First-principles data

According to r2SCAN+rVV10, MgB2O4 (No. 15) has a theoretical band gap of 7.72 eV.